- OsSi [Pm-3m], +1.5% shear strain between [110] and [001]: PBE+SOC (remark: doubtful) N(E) within ~0.2 eV of E<sub>F</sub> 0.122 states/eV per atom
- ZrIn<sub>3</sub>N<sub>4</sub> (zirconium indium nitride) [Pm-3m, cubic]: DFT-PBEsol N(E) within ~0.2 eV of E<sub>F</sub> 0.268 states/eV per atom
- CoNiSi<sub>4</sub> (cobalt nickel silicide) [R-3m, rhombohedral], +3% biaxial strain in (0001), no Poisson relaxation: DFT-PBEsol N(E) within ~0.2 eV of E<sub>F</sub> 0.215 states/eV per atom, strain energy 27.89 meV atom⁻¹
- In<sub>2</sub>Al<sub>2</sub>AsSb<sub>3</sub> [Imm2, orthorhombic], external pressure of 0.5 GPa: r²SCAN+SOC N(E) within ~0.2 eV of E<sub>F</sub> 0.426 states/eV per atom
- Pt3Cd3SnSb [Pm], -2% biaxial strain in the (100) plane: DFT-PBE (remark: doubtful) N(E) within ~0.2 eV of E<sub>F</sub> 0.280 states/eV per atom
- Pt-Ru compound PtRu<sub>3</sub> [R-3m, rhombohedral]: DFT-PBE N(E) within ~0.2 eV of E<sub>F</sub> 0.989 states/eV per atom, avg. Fermi velocity v<sub>F</sub> 5.234 10⁵ m/s
- HfNbN<sub>2</sub> (hafnium niobium nitride) [P4/mmm, tetragonal], constrained to the HfZrN<sub>2</sub> lattice: DFT-PBEsol N(E) within ~0.2 eV of E<sub>F</sub> 0.458 states/eV per atom, modulus of rigidity (Hill average) 137.3 GPa, Young's modulus (Voigt–Reuss–Hill average) 345.8 GPa, C11 415.2 GPa, C12 202.6 GPa, C13 102.2 GPa
- hexagonal Mn2CoFeGe2 [P-6m2]: DFT-PBEsol N(E) within ~0.2 eV of E<sub>F</sub> 0.716 states/eV per atom, spin polarization near E<sub>F</sub> -1.28 %, maximum local spin moment 2.240 Bohr magnetons
- WVS3Te [P3m1], on the lattice of WMoS3Te: DFT-PBEsol N(E) within ~0.2 eV of E<sub>F</sub> 0.479 states/eV per atom, spin polarization near E<sub>F</sub> -34.76 %, maximum local spin moment 0.523 Bohr magnetons
- Ca-Ag compound CaAg [Cmcm, orthorhombic]: DFT-PBEsol N(E) within ~0.2 eV of E<sub>F</sub> 0.564 states/eV per atom, avg. Fermi velocity v<sub>F</sub> 5.754 10⁵ m/s
- Fe3Co3Mg2C2 [P4mm], on the lattice of Fe3Co3Zn2C2: DFT-PBE N(E) within ~0.2 eV of E<sub>F</sub> 0.692 states/eV per atom, spin polarization near E<sub>F</sub> -58.86 %, maximum local spin moment 1.331 Bohr magnetons
- Au, (001) in-plane biaxial strain of +3%: DFT-PBEsol N(E) within ~0.2 eV of E<sub>F</sub> 0.295 states/eV per atom, avg. Fermi velocity v<sub>F</sub> 13.21 10⁵ m/s
- rock-salt HfN [Fm-3m], +3% biaxial strain in the (001) plane, other dimensions held: DFT-r2SCAN N(E) within ~0.2 eV of E<sub>F</sub> 0.310 states/eV per atom, avg. Fermi velocity v<sub>F</sub> 10.60 10⁵ m/s, ⟨σ<sub>∥</sub>⟩ (tension positive) 18.18 GPa
- HfMoN<sub>2</sub> (hafnium molybdenum nitride) [P-3m1, trigonal], (0001) in-plane biaxial strain of +3%: DFT-PBE (remark: doubtful) N(E) within ~0.2 eV of E<sub>F</sub> 0.384 states/eV per atom, avg. Fermi velocity v<sub>F</sub> 3.249 10⁵ m/s
- Li<sub>2</sub>SeP [R-3m, rhombohedral], constrained to the Ag<sub>2</sub>SeP lattice: DFT-PBE N(E) within ~0.2 eV of E<sub>F</sub> 0.796 states/eV per atom, avg. Fermi velocity v<sub>F</sub> 3.986 10⁵ m/s
- TiNiSi<sub>2</sub> (titanium nickel silicide) [P4/mmm, tetragonal], (001) in-plane biaxial strain of -3%: DFT (LDA) N(E) within ~0.2 eV of E<sub>F</sub> 0.509 states/eV per atom, strain energy 22.41 meV atom⁻¹, ⟨σ<sub>∥</sub>⟩ (tension positive) -10.89 GPa
- CdCu2 [I4/mmm]: DFT-PBEsol N(E) within ~0.2 eV of E<sub>F</sub> 0.287 states/eV per atom, avg. Fermi velocity v<sub>F</sub> 11.07 10⁵ m/s
- Zn-Pb-Sn compound Zn<sub>2</sub>PbSn [Pm, monoclinic], (001) in-plane biaxial strain of +1%: optB86b-vdW N(E) within ~0.2 eV of E<sub>F</sub> 0.395 states/eV per atom, avg. Fermi velocity v<sub>F</sub> 11.19 10⁵ m/s, strain energy 1.110 meV atom⁻¹, ⟨σ<sub>∥</sub>⟩ (tension positive) 0.767 GPa
- HfZr2Nb2N5 [I4mm]: SCAN N(E) within ~0.2 eV of E<sub>F</sub> 0.338 states/eV per atom
- SiGe [P63/mmc]: DFT (LDA) N(E) within ~0.2 eV of E<sub>F</sub> 0.342 states/eV per atom, avg. Fermi velocity v<sub>F</sub> 11.93 10⁵ m/s
- Ti<sub>2</sub>HgN<sub>2</sub> (titanium mercury nitride) [P4mm, tetragonal]: PW91 N(E) within ~0.2 eV of E<sub>F</sub> 0.523 states/eV per atom
- Cu-Al compound CuAl<sub>3</sub> [Cmmm, orthorhombic]: AM05 N(E) within ~0.2 eV of E<sub>F</sub> 0.351 states/eV per atom, avg. Fermi velocity v<sub>F</sub> 10.29 10⁵ m/s
- Hf2ZrC2N [P3m1], -1.2% biaxial strain in the (0001) plane: SCAN N(E) within ~0.2 eV of E<sub>F</sub> 0.157 states/eV per atom
- Mo-Ru-Ni-Al compound MoRu<sub>2</sub>Ni<sub>2</sub>Al<sub>4</sub> [P3m1, trigonal]: DFT-r2SCAN N(E) within ~0.2 eV of E<sub>F</sub> 0.701 states/eV per atom